Computed values

r2SCAN+D3(BJ)-ATM gives neutral Te_I in Cs4TeHI (I4mm) (35-atom supercell, elemental reference states) (remark: doubtful: it includes the strain energy of another functional's geometry) an E_f of 2.3 eV.

HSE06+D3(BJ) predicts that a neutral Se vacancy (next to 2 Ti and 1 Zr) in Zr2TiSn2Se10 (C2/m) (30-atom cell, from the pure elements) (remark: doubtful: it includes the strain energy of another functional's geometry) has an E_f of 3.0 eV.

r2SCAN meta-GGA predicts that a neutral Y vacancy (13-fold site) in Y8Ru (P-62m) (27-atom cell, Y-rich) has an E_f of 1.9 eV.

PET-MAD-S 1.6 (machine-learned potential) predicts that neutral Vac_Se (site 4 of 4) in Pt3TaSe8 (P-3m1) (36-atom supercell, elemental reference states) (remark: doubtful: it includes the strain energy of another functional's geometry) has an E_f of 2.0 eV.

r2SCAN+SOC predicts that a neutral Rh vacancy (site 1 of 4) in MgY3Rh8 (Cm) (36-atom cell, from the pure elements) (remark: doubtful: it includes the strain energy of another functional's geometry) has an E_f of 1.9 eV.

MACE-MPA-0 (machine-learned potential) gives a neutral Ga vacancy (4-fold site) in SrRh4Ga6 (P-6m2) (33-atom cell, from the pure elements) an E_f of 1.8 eV.

DFT (PBEsol) predicts that neutral Vac_Cl (4-fold site) in BeRbCl3 (C2/m) (30-atom supercell, elemental reference states) has an E_f of 4.5 eV.

DFT (PBEsol) gives a neutral Hf vacancy (13-fold site) in Hf4O (R-3) (30-atom cell, O-rich) (remark: doubtful) an E_f of 1.6 eV.

rev-vdW-DF2 predicts that a neutral Ba vacancy in BaCu2Al3 (Cmcm) (24-atom cell, from the pure elements) (remark: doubtful: it includes the strain energy of another functional's geometry) has an E_f of 2.1 eV.

HSE06 hybrid DFT predicts that neutral Vac_La (next to 7 Ga and 4 La) in AlGa3La3 (P-1) (28-atom supercell, elemental reference states) (remark: doubtful: it includes the strain energy of another functional's geometry) has an E_f of 3.1 eV.

HSE06 hybrid DFT gives neutral Vac_Ti (11-fold site) in CoTi6Se2 (P31m) (27-atom supercell, elemental reference states) (remark: doubtful: it includes the strain energy of another functional's geometry) an E_f of 2.0 eV.

WC predicts that a neutral O vacancy (next to 2 Al and 1 Fe) in FeAlO4 (I41md) (36-atom cell, from the pure elements) (remark: not the ground state; doubtful: it includes the strain energy of another functional's geometry) has an E_f of 1.8 eV.